Simulation summary

| formula | case | method | remark | result |
|---|---|---|---|---|
| thermal ALD of CuAl2 on Al-terminated θ-CuAl2(001) from [Cu(iPr-amd)]2, then Al(N(CH3)2)3, then H2 | doses: 10 Pa for 2 s then 100 Pa for 10 s then 100 Pa for 10 s, with 5 s purges, iPr-amd: N,N'-diisopropylacetamidinate | a mean-field microkinetic model on RPBE//rev-vdW-DF2 (worse than guessing on published processes) | this model missed its lab check; the precursor already loosens a ligand as it lands; the model has no sink for the precursor's carbon, so any that stays limits growth; saturation is unsure, as dense layers rebuild the surface; no growth of CuAl2, with solid AlN favoured; that may be false, as this functional puts deposition too far uphill | net growth per cycle of aluminum at a deposition temperature of 300 °C 0.00 atoms/nm²; net growth per cycle of copper at a deposition temperature of 300 °C 0.00 atoms/nm² |
| thermal ALD of Al$_3$Ta on Al-terminated Al$_3$Ta(110) using TaCl$_5$ and then Al(C$_2$H$_5$)$_3$ | doses: 10 Pa for 2 s then 100 Pa for 10 s, with 5 s purges | a mean-field microkinetic model on r²SCAN+rVV10//rev-vdW-DF2 (worse than guessing on published processes) | this model missed its lab check; saturation is unsure, as dense layers rebuild the surface; the cycles deposit an excess of the co-reactant's metal; the amount may depend on the film's assumed reach; the co-reactant alone keeps depositing its own metal | net growth per cycle of aluminum at a deposition temperature of 300 °C 420 atoms/nm²; net growth per cycle of tantalum at a deposition temperature of 300 °C 0.10 atoms/nm² |
| thermal ALD of CoAl on Al/Co-terminated CoAl(110) from Co(acac)2, then Al(CH3)3, then H2 | doses: 10 Pa for 2 s then 100 Pa for 10 s then 100 Pa for 10 s, with 5 s purges, acac: acetylacetonate | a mean-field microkinetic model on optB88-vdW//rev-vdW-DF2 (worse than guessing on published processes) | this model missed its lab check; the model has no sink for the precursor's carbon, so any that stays limits growth; no growth of CoAl, with solid Al2O3 favoured; that may be false, as this functional puts deposition too far uphill | net growth per cycle of aluminum at a deposition temperature of 100 °C 0.00 atoms/nm²; net growth per cycle of cobalt at a deposition temperature of 100 °C 0.00 atoms/nm² |
| thermal ALD of Al3Sc on Al/Sc-terminated Al3Sc(111) from Sc(MeCp)3, then Al(CH3)3 | doses: 10 Pa for 2 s then 100 Pa for 10 s, with 5 s purges | a mean-field microkinetic model on optB88-vdW//rev-vdW-DF2 (worse than guessing on published processes) | this model missed its lab check; growth from the precursor alone may be false; the precursor already loosens a ligand as it lands; the model has no sink for the precursor's carbon, so any that stays limits growth; no growth of Al3Sc, with solid C favoured; that may be false, as this functional puts deposition too far uphill; not yet steady | net growth per cycle of aluminum at a deposition temperature of 100 °C 0.00 atoms/nm²; net growth per cycle of scandium at a deposition temperature of 100 °C 0.00 atoms/nm²; net growth per cycle of aluminum at a deposition temperature of 300 °C 0.0071 atoms/nm²; net growth per cycle of scandium at a deposition temperature of 300 °C 0.00 atoms/nm² |
| thermal ALD recipe for Al$_3$Ti that doses Ti(CH$_3$)Cl$_3$ and then AlH$_3$(N(CH$_3$)$_3$) onto the Al-terminated Al$_3$Ti(110) substrate | doses: 10 Pa for 2 s then 100 Pa for 10 s, with 5 s purges | a mean-field microkinetic model on RPBE//rev-vdW-DF2 (worse than guessing on published processes) | this model missed its lab check; the model has no sink for the precursor's carbon, so any that stays limits growth; some by-products' volatility is assumed; saturation is unsure, as dense layers rebuild the surface; the cycles deposit an excess of the co-reactant's metal; the co-reactant alone keeps depositing its own metal | net growth per cycle of aluminum at a deposition temperature of 400 °C 720000 atoms/nm²; net growth per cycle of titanium at a deposition temperature of 400 °C 0.0099 atoms/nm² |
| thermal ALD, film: RhAl, starting surface: RhAl(110), mixed Al/Rh termination, pulse sequence: Rh(CH$_2$CHCH$_2$)$_3$, Al(C$_2$H$_5$)$_3$ | doses: 10 Pa for 2 s then 100 Pa for 10 s, with 5 s purges | a mean-field microkinetic model on RPBE//rev-vdW-DF2 (worse than guessing on published processes) | this model missed its lab check; the model has no sink for the precursor's carbon, so any that stays limits growth; no growth of RhAl, with solid C favoured; that may be false, as this functional puts deposition too far uphill | net growth per cycle of aluminum at a deposition temperature of 300 °C 0.00 atoms/nm²; net growth per cycle of rhodium at a deposition temperature of 300 °C 0.00 atoms/nm² |
| three-step thermal ALD of TiAl on aluminum-terminated γ-phase TiAl(110) with Ti(CH$_3$)Cl$_3$, Al(CH$_3$)$_3$ and H$_2$ dosed in that order | doses: 10 Pa for 2 s then 100 Pa for 10 s then 100 Pa for 10 s, with 5 s purges | a mean-field microkinetic model on optB88-vdW//rev-vdW-DF2 (worse than guessing on published processes) | this model missed its lab check; growth from the precursor alone may be false; the model has no sink for the precursor's carbon, so any that stays limits growth; saturation is unsure, as dense layers rebuild the surface; no growth of TiAl, with solid TiC favoured; that may be false, as this functional puts deposition too far uphill; the precursor alone deposits more if its residues can form a compound | net growth per cycle of aluminum at a deposition temperature of 200 °C 0.00 atoms/nm²; net growth per cycle of titanium at a deposition temperature of 200 °C 0.00 atoms/nm² |
| thermal-mode ALD of RuAl, step 1 Ru(CO)$_5$, step 2 Al(CH$_3$)$_2$Cl, step 3 H$_2$, on the Al-terminated RuAl(100) growth surface | doses: 10 Pa for 2 s then 100 Pa for 10 s then 100 Pa for 10 s, with 5 s purges | a mean-field microkinetic model on RPBE//rev-vdW-DF2 (worse than guessing on published processes) | this model missed its lab check; growth from the precursor alone may be false; the model has no sink for the precursor's carbon, so any that stays limits growth; no growth of RuAl, with solid C favoured; that may be false, as this functional puts deposition too far uphill | net growth per cycle of aluminum at a deposition temperature of 100 °C 0.00 atoms/nm²; net growth per cycle of ruthenium at a deposition temperature of 100 °C 0.00 atoms/nm² |
| thermal ALD of IrAl on Al/Ir-terminated IrAl(110) from Ir(EtCp)(cod), then AlI3, then H2 | doses: 10 Pa for 2 s then 100 Pa for 10 s then 100 Pa for 10 s, with 5 s purges, cod: 1,5-cyclooctadiene | a mean-field microkinetic model on r²SCAN+rVV10//rev-vdW-DF2 (worse than guessing on published processes) | this model missed its lab check; the model has no sink for the precursor's carbon, so any that stays limits growth; no growth of IrAl; that may be false, as this functional puts deposition too far uphill | net growth per cycle of aluminum at a deposition temperature of 100 °C 0.00 atoms/nm²; net growth per cycle of iridium at a deposition temperature of 100 °C 0.00 atoms/nm² |